First-principles data

A complex of an O-on-S substitution and a S vacancy (O_{S}–V_{S}) in molybdenite (MoS2) in P63/mmc, hexagonal (2H structure, cell fixed at measured values, net charge 0, local symmetry C_3v) was studied in r²SCAN, where its mean distance from O to 3 Mo neighbours (for the defect's O) equals 2.041 Å and its net spin moment equals 0 μB.